| Crystal | Symmetry | System | Theory | Result |
|---|---|---|---|---|
| Na2TlNbO4 | I-42m | -1% biaxial strain in the (110) plane | DFT (r2SCAN) | cell volume per atom 16.3 Å³ per atom |
| Al$_6$N$_5$As | R3 | ε$_{biax}$ = -1% in the (0001) plane | DFT (r2SCAN) | cell volume per atom 11.8 Å³ per atom |
| C2H8N2 | P21/c | at 3 GPa | DFT (LDA) | electron effective mass m* 0.61 m_0 |
| 1T-NbS2 | P-3m1 | at 0.5 GPa | rev-vdW-DF2 | cell volume per atom 19.0 Å³ per atom |